V5MoRu2 [I4/mmm]; r²SCAN; states at the Fermi level: 0.68 per eV per atom
Au4BaPt2 [I4/mmm, #139]; r²SCAN; mean Bader charge (Ba): 1.36 e; mean Bader charge (Pt): -0.24 e; mean Bader charge (Au): -0.22 e
MgFe3B2 [P6422]; r²SCAN; field gradient Vzz (Mg): -1.61 ×10²¹ V/m²; field gradient's asymmetry (Mg): 0.09; quadrupole coupling size (Mg): 7.72 MHz; highest NQR line (Mg): 2.31 MHz; field gradient Vzz (B): 0.89 ×10²¹ V/m²; field gradient's asymmetry (B): 0.52
As2Ca2OSr2 [I4/mmm, #139]; r2SCAN+rVV10; bulk modulus: 59 GPa
B2Pt5 [C2/c, #15]; r²SCAN; permittivity at 633 nm (ε1): -2.5; permittivity at 633 nm (ε2): 17
C6H5BrN2O2 [Pna21, #33]; r2SCAN+rVV10; electrons per atom (filled shells, C 2p): 2.7; band centre from the valence band top (filled shells, C 2p): -5.16 eV; electrons per atom (filled shells, H 1s): 0.6; band centre from the valence band top (filled shells, H 1s): -6.61 eV; electrons per atom (filled shells, O 2p): 4.4; band centre from the valence band top (filled shells, O 2p): -3.72 eV
ZrRhCuSn [F-43m]; r²SCAN; interband ε2 (3 eV): 14; interband ε2 (5 eV): 11
FeMg30O32V [P4/mmm, #123]; r2SCAN+U; mean Bader charge (Mg): 1.74 e; mean Bader charge (Fe): 1.39 e; mean Bader charge (V): 1.44 e; mean Bader charge (O): -1.72 e
NbO6TaV2 [R3, #146]; r2SCAN+U; shear modulus: 70.1 GPa; Young's modulus: 186 GPa; Poisson ratio: 0.33; density: 6.93 g/cm³; hydrostatic bulk modulus: 179 GPa; universal anisotropy index: 1.1
MgRh4Zn8 [I4/mmm, #139]; r²SCAN; reflectance (450 nm): 42 %; reflectance (550 nm): 48 %; reflectance (633 nm): 56 %; reflectance (650 nm): 58 %
Sr2GaSi [P21/m]; r²SCAN; field gradient Vzz (Ga): -1.57 ×10²¹ V/m²; field gradient's asymmetry (Ga): 0.86; quadrupole coupling size (Ga): 6.50 MHz; highest NQR line (Ga): 3.63 MHz; field gradient Vzz (Si): 0.94 ×10²¹ V/m²; field gradient's asymmetry (Si): 0.40
Cu6YZr2 [P6/mmm, #191]; r²SCAN; resistivity times mean free path along worst axis: 13.0 ×10⁻¹⁶ Ω m²